Formula & Space group & System & Functional & Remark & Result \\
\hline
Ta$_3$Nb$_2$V$_2$N$_7$ & P3m1 & Bi$_{Ta}$ center (site 3 of 3), 16.7% Bi substitution & r2SCAN & doubtful & total spin moment m$_s$ of the cell 0.186 μB; maximum local spin moment 0.034 μB \\
K$_2$Ag$_2$TiSe$_4$ & C222 & Sr$_{K}$ center, substituted fraction x = 1/8 & LDA & - & total spin moment m$_s$ of the cell 0.914 μB; maximum local spin moment 0.293 μB \\
scheelite LuVO$_4$ & - & Dy$_{Lu}$ center, substituted fraction x = 1/4 & HSE06 & - & total spin moment m$_s$ of the cell 5 μB; maximum local spin moment 4.915 μB \\
ZrVI6 & P-31m & neutral Ar interstitial, 24-atom cell & r2SCAN+D3(BJ) & not the ground state & total spin moment m$_s$ of the cell 9 μB; maximum local spin moment 2.610 μB \\
RhCu$_2$Al$_4$ & Cmmm & Fe$_{Cu}$ center, substituted fraction x = 1/8 & SOGGA & doubtful & total spin moment m$_s$ of the cell 0.391 μB; maximum local spin moment 0.366 μB \\
Mg3CdTe4 & P-4m2 & Bi substituting for Te (next to 2 Cd and 2 Mg), 1 in 16 & LDA & doubtful & total spin moment m$_s$ of the cell 0.333 μB; maximum local spin moment 0.167 μB \\
SbS & P$\bar{3}$m1 & neutral Sb$_{S}$ center (site 3 of 3), supercell size: 36 atoms & rev-vdW-DF2 & doubtful & total spin moment m$_s$ of the cell 0.382 μB; maximum local spin moment 0.022 μB \\
L12 FePd$_3$ & - & Ru$_{Fe}$ center, substituted fraction x = 1/8 & HSE06 & doubtful & total spin moment m$_s$ of the cell 34.89 μB \\
wolframite-type GaNbO$_4$ & - & Mo$_{Nb}$ center, substituted fraction x = 1/8 & r2SCAN & - & total spin moment m$_s$ of the cell 1 μB; maximum local spin moment 0.562 μB \\
Ba$_2$WMoO$_8$ & I$\bar{4}$ & Cl$_{O}$ center (next to 1 W), substituted fraction x = 1/16 & r2SCAN & - & total spin moment m$_s$ of the cell 1 μB \\
PdSe6Cl2 & P21/c & neutral Cl-on-Pd antisite, 36-atom cell & r2SCAN & - & total spin moment m$_s$ of the cell 1 μB; maximum local spin moment 0.167 μB \\
Ba$_2$SeTe & R$\bar{3}$m & Bi$_{Te}$ center, substituted fraction x = 1/7 & mTASK & - & total spin moment m$_s$ of the cell 0.969 μB; maximum local spin moment 0.361 μB \\
Cd$_2$HgSe$_3$ & R3 & neutral Vac$_{Cd}$ center (site 2 of 2), supercell size: 24 atoms & r2SCAN+D3(BJ) & doubtful: the moment doesn't fit the electron count, so bands are partly filled on this k-mesh & total spin moment m$_s$ of the cell 1.186 μB; maximum local spin moment 0.166 μB \\
Na$_3$Mg$_2$BiO$_6$ & C2/m & neutral Bi$_{Mg}$ center, supercell size: 36 atoms & r2SCAN & - & total spin moment m$_s$ of the cell 1 μB; maximum local spin moment 0.154 μB \\
Cd3HgZn2S6 & P3m1 & P substituting for S (site 5 of 6), 1 in 18 & PBEsol & doubtful & total spin moment m$_s$ of the cell 0.338 μB; maximum local spin moment 0.054 μB \\
MgCN$_2$ & P6$_3$/mmc & Au$_{Mg}$ center, substituted fraction x = 1/18 & LDA & - & total spin moment m$_s$ of the cell 0.996 μB; maximum local spin moment 0.361 μB \\